With rev-vdW-DF2, we obtain for the transition state for diffusion of S into the Al-terminated RuAl(100) surface (1.4 S atoms/nm², between its most stable site up to 2.15 Å deep and that 2.15 to 4.3 Å deep) (remark: the saddle leads to a state with a displaced host atom) a frequency ν of the softer of the two S vibrations perpendicular to the diffusion path, host held fixed of 347 cm-1 and a vibrational wavenumber of S in the frozen host (upper of two modes normal to the path) of 440 cm-1.

Calculations on the gas-phase reaction of Ir(acac)(CO)₂ with SiH₂I₂ to give IrI(CO)₂ and SiH₂IOC(CH₃)(CHC(CH₃)(O)) by ligand exchange (acac: acetylacetonate) with PW6B95-D3(BJ)//ωB97X-D3(BJ) (remark: not checked against measurements) yield a Δ_rH(298 K) of 59.5 kJ mol⁻¹.